Within r2SCAN, P on Cu's site at the coherent twin boundary on (111) in copper (Fm-3m, #225) (remark: not checked against measurements) is found to have a segregation energy (on the site nearest the fault plane, negative if bound) of -0.083 eV.
Within r2SCAN, Sb on Ru's site at the top of the slip by 1/3[1-100] on (0001) in elemental ruthenium (P63/mmc, #194) (remark: not checked against measurements; the reference site may not be converged) is found to have a segregation energy (on the site nearest the fault plane, negative if bound) of -0.807 eV and a change in the fault energy per 1% of sites (estimated for a dilute random solution) of -35.6 mJ/m².
Mn on Al's site at the antiphase boundary on (112) in RuAl (Pm-3m) (with a shift of 1/2[11-1], after sliding sideways from the ideal structure) was studied in PBEsol on r2SCAN geometries (remark: not checked against measurements; this method finds another magnetic state), where its segregation energy (on the site nearest the fault plane, negative if bound) equals -0.211 eV.
Sc on Al's site at the inversion domain boundary of the type IDB* on (10-10) in aluminium nitride (P63mc, #186) (in the q = 0 charge state) was studied in PBEsol on r2SCAN geometries (remark: not checked against measurements), where its segregation energy (on the site nearest the fault plane, negative if bound) equals -0.084 eV.